[DFT (LDA)] rhombohedral Sn₃Ge₂SiN₈ (space group #160), neutral V_{N} (site 3 of 4), supercell of 56 atoms (remark: doubtful: the moment doesn't fit the electron count, so bands are partly filled on this k-mesh): net spin magnetic moment per cell = 0.500 μ_B, maximum atom-resolved spin moment = 0.315 μ_B
[MS-B86bl] trigonal Th₂NAsO (space group #156), neutral V_{N}, supercell of 30 atoms: net spin magnetic moment per cell = 1.002 μ_B, maximum atom-resolved spin moment = 0.070 μ_B
[SOGGA] ilmenite-type ZnTiO₃ (space group #148), As_{Zn}, 1 of 8 replaced: net spin magnetic moment per cell = 0.963 μ_B, maximum atom-resolved spin moment = 0.201 μ_B
[DFT (r2SCAN)] α-OsP₄, Co_{Os}, 1 of 6 replaced (remark: doubtful: the moment doesn't fit the electron count, so bands are partly filled on this k-mesh): net spin magnetic moment per cell = 0.583 μ_B, maximum atom-resolved spin moment = 0.491 μ_B
[r2SCAN+rVV10] rhombohedral Ca₃MoO₆ (space group #148), substitutional vanadium impurity at the Mo site (site 2 of 2), 1 of 4 replaced: net spin magnetic moment per cell = 1 μ_B, maximum atom-resolved spin moment = 0.159 μ_B
[SOGGA11] CsBiO2 (space group C2/c), neutral Bi vacancy, 32-atom cell: net spin magnetic moment per cell = 1 μ_B, maximum atom-resolved spin moment = 0.225 μ_B
[r2SCAN+D3(BJ)-ATM] YTiNO2 (space group I212121), C substituting for N, 1 in 8: net spin magnetic moment per cell = 1 μ_B, maximum atom-resolved spin moment = 0.403 μ_B
[PBEsol+U] monoclinic UCd₂O₅ (space group #15), neutral Uᵢ, supercell of 32 atoms: net spin magnetic moment per cell = 6 μ_B, maximum atom-resolved spin moment = 1.454 μ_B